With HSE06 on r2SCAN geometries, we obtain for a Ga atom (bonded to 4 O at 1.81 to 1.88 Å) in InGaZnO4 in a low-density amorphous state at 5.24 g/cm³ (defect-free, quenched sample 2) (remark: such values missed their lab check; a learned potential made the glass) a ⁷¹Ga quadrupolar coupling constant C_Q of 13.9 MHz.
With LAK on r2SCAN geometries, we obtain for a Ga atom (bonded to 5 O; 2.35 Å from the defect) at interstitial H (charge +1; as a hydroxyl; nearest metals Ga at 2.3 Å, Ga at 2.6 Å, Ga at 2.7 Å, Ga at 2.8 Å and Ga at 2.9 Å) in Ga2O3 in the amorphous state (remark: such values missed their lab check; a learned potential made the glass; includes a lasting rearrangement of the glass) a ⁷¹Ga quadrupolar coupling constant C_Q of 16.2 MHz.